Simulation summary

S substituting for Si at the (011) twin boundary in C54 TiSi2, 0.88 solute atoms per nm², with a the shortest axis and c the longest by RPBE (remark: not checked against measurements; the solute's site lies off the boundary plane) -> segregation energy from the same sort of site in bulk TiSi2 (negative if bound) (most stable site) 0.04 eV